crystal & space group & system & functional & DOS within ~0.4 eV of E_F [states/eV per atom] \\
\hline
trigonal Al3Cu3Pt4 & P3m1 & neutral vacancy on the Pt sublattice (next to 5 Al, 3 Cu and 3 Pt), simulation box of 30 atoms & rev-vdW-DF2 & 0.373 \\